Computed values

Mg_3 on bare Si(100)-p(2×2) with tilted (buckled) dimers, lowest-lying isomer found, unreacted with the support | r2SCAN+rVV10 (remark: this method missed its lab check) | energy per atom relative to the bulk metal: -0.24 eV | binding energy per atom against free atoms (positive if bound): 2.06 eV